Calculated properties

trigonal Sr6N3Br2Cl [P-3m1] by DFT-r2SCAN → ΔE_hull 0.0 meV atom⁻¹, energy of cohesion 4.00 eV per atom, calculated density 4.39 g/cm³
Ti2RhGe2 [P4/mbm] by DFT-r2SCAN → small-sphere absorption in water over the 400–700 nm range 12 μm²/μm³, small-sphere absorption in water over the 700–1350 nm range 4.6 μm²/μm³
FeHC5O4 [C2/m] by DFT-r2SCAN → elastic constant C44 49.9 GPa, elastic constant C55 23.9 GPa, elastic constant C66 11.7 GPa, elastic constant C15 2.5 GPa, elastic constant C25 12.5 GPa, elastic constant C35 19.7 GPa
monoclinic Ba4Ge5Si2 [P2/m] by DFT-r2SCAN → ⟨q_Bader⟩(Ba) 1.19 e, ⟨q_Bader⟩(Ge) -0.75 e, ⟨q_Bader⟩(Si) -0.52 e